First-principles data

- Sb-Te-P-S glass (23 at.% Te, 15 at.% P and 7 at.% S, balance Sb): r2SCAN+rVV10 (remark: a learned potential made the glass) volumetric mass density 5.536 g/cc, Young's modulus 28.0 GPa, ⟨CN⟩ 2.85, avg. bond length 2.763 Å, energy of formation 0.0655 eV atom⁻¹
- Al28.2Si12.1O45.9N13.7 glass: r2SCAN+rVV10 (remark: a learned potential made the glass) volumetric mass density 3.023 g/cc, Young's modulus 158 GPa, mean cation coordination number 4.31, avg. bond length 1.783 Å, energy of formation -2.65 eV atom⁻¹